Calculated properties

At the RPBE level, the (10-10) surface of Pt2PbSn2 in P63/mmc (remark: relaxed again to a volume 11% larger than its try's) shows a C adsorption energy (RPBE) of 3.80 eV, a DFT-RPBE CH₃ adsorption energy of 0.89 eV and a C adsorption energy minus CH₃ adsorption energy (RPBE) of 2.91 eV. At the RPBE level, the B2 GaRh(110) surface in Pm3̄m, #221 shows a C adsorption energy (RPBE) of 3.38 eV, a DFT-RPBE CH₃ adsorption energy of 1.04 eV and a C adsorption energy minus CH₃ adsorption energy (RPBE) of 2.34 eV. According to RPBE, the (111) surface of LaRu2C2 in Fddd has a C adsorption energy (RPBE) of 1.96 eV, an O adsorption energy (RPBE) of -0.72 eV and a RPBE adsorption energy difference E_ads(C) − E_ads(O) of 2.68 eV. At the RPBE level, the InRh₂La₂(201) surface in P4/mbm, #127 shows a C adsorption energy (RPBE) of 2.45 eV. According to RPBE, the Ni₄MgTb(111) surface in F4̄3m, #216 has a C adsorption energy (RPBE) of 1.66 eV, an O adsorption energy (RPBE) of -1.41 eV and a RPBE adsorption energy difference E_ads(C) − E_ads(O) of 3.08 eV. At the RPBE level, the (001) surface of Pd5InP in P4/mmm shows a C adsorption energy (RPBE) of 3.19 eV, a DFT-RPBE CH₃ adsorption energy of 1.12 eV and a C adsorption energy minus CH₃ adsorption energy (RPBE) of 2.07 eV. At the RPBE level, the (10-12) surface of Gd2CuAuPb2 in P3m1 shows a C adsorption energy (RPBE) of 2.65 eV. At the RPBE level, the (001) surface of LaCo2Ge2 in I4/mmm shows a C adsorption energy (RPBE) of 3.23 eV. At the RPBE level, the Mo₅As₄(110) surface in I4/m, #87 shows a C adsorption energy (RPBE) of 2.21 eV. At the RPBE level, the Ru₂ThB₂(111) surface in Fddd, #70 shows a C adsorption energy (RPBE) of 2.01 eV. At the RPBE level, the Ga₂Ni₂Ge(011̄1) surface in P3̄m1, #164 shows a C adsorption energy (RPBE) of 3.83 eV, a DFT-RPBE CH₃ adsorption energy of 0.52 eV and a C adsorption energy minus CH₃ adsorption energy (RPBE) of 3.30 eV. At the RPBE level, the Ni₂NpBN(010) surface in Cmcm, #63 shows a C adsorption energy (RPBE) of 3.72 eV, a DFT-RPBE CH₃ adsorption energy of 1.25 eV and a C adsorption energy minus CH₃ adsorption energy (RPBE) of 2.47 eV. According to RPBE, the RhNiSb₂Te₂(100) surface in P1̄, #2 has a C adsorption energy (RPBE) of 4.45 eV, a DFT-RPBE CH₃ adsorption energy of 1.33 eV and a C adsorption energy minus CH₃ adsorption energy (RPBE) of 3.12 eV. According to RPBE, the CuThSi(0001) surface in P6₃/mmc, #194 has a C adsorption energy (RPBE) of 0.74 eV. At the RPBE level, the Ga₂Pd₆P(112̄1) surface in P6̄2m, #189 shows a C adsorption energy (RPBE) of 3.08 eV, a DFT-RPBE CH₃ adsorption energy of 0.79 eV and a C adsorption energy minus CH₃ adsorption energy (RPBE) of 2.29 eV. According to RPBE, the (10-10) surface of LaPd2Ga3 in P6/mmm has a C adsorption energy (RPBE) of 2.67 eV. According to RPBE, the (112) surface of LaIrP in I41md has a C adsorption energy (RPBE) of 2.75 eV. According to RPBE, the ZrPaSb(001) surface in I4/mmm, #139 has a C adsorption energy (RPBE) of 2.10 eV. At the RPBE level, the IrRh₃Sc₂(101̄2) surface in P6₃/mmc, #194 shows a C adsorption energy (RPBE) of 1.48 eV. At the RPBE level, the CoThP(112) surface in I4₁md, #109 shows a C adsorption energy (RPBE) of 2.36 eV. According to RPBE, the PbCuTm(101̄2) surface in P6₃mc, #186 has a C adsorption energy (RPBE) of 2.24 eV. At the RPBE level, the AlPd₅P(112) surface in P4/mmm, #123 shows a C adsorption energy (RPBE) of 3.17 eV, a DFT-RPBE CH₃ adsorption energy of 0.98 eV and a C adsorption energy minus CH₃ adsorption energy (RPBE) of 2.19 eV. According to RPBE, the (10-12) surface of HoAgPb in P63mc has a C adsorption energy (RPBE) of 2.77 eV. At the RPBE level, the GaIrY(210) surface in Pnma, #62 shows a C adsorption energy (RPBE) of 2.78 eV, an O adsorption energy (RPBE) of -0.90 eV and a RPBE adsorption energy difference E_ads(C) − E_ads(O) of 3.68 eV. According to RPBE, the In₄Rh₃Ge₃(101̄1) surface in R3̄m, #166 has a C adsorption energy (RPBE) of 3.48 eV, a DFT-RPBE CH₃ adsorption energy of 0.96 eV and a C adsorption energy minus CH₃ adsorption energy (RPBE) of 2.52 eV. At the RPBE level, the Sn₂GaIrAc(112) surface in P4/nmm, #129 shows a C adsorption energy (RPBE) of 3.28 eV, a DFT-RPBE CH₃ adsorption energy of 0.76 eV and a C adsorption energy minus CH₃ adsorption energy (RPBE) of 2.53 eV. According to RPBE, the (111) surface of CoGaGe in P4/nmm has a C adsorption energy (RPBE) of 3.31 eV. At the RPBE level, the InIrTh(112̄1) surface in P6̄2m, #189 shows a C adsorption energy (RPBE) of 2.75 eV. According to RPBE, the MoHf₄C₃N₂(0001) surface in R3̄m, #166 has a C adsorption energy (RPBE) of 2.31 eV. At the RPBE level, the ZrLaN₂(101̄4) surface in R3̄m, #166 shows a C adsorption energy (RPBE) of 2.73 eV. At the RPBE level, the IrScSb(111) surface in F4̄3m, #216 shows a C adsorption energy (RPBE) of 2.78 eV. At the RPBE level, the Mo₂ScCN₂(0001) surface in P6₃/mmc, #194 shows a C adsorption energy (RPBE) of 3.64 eV.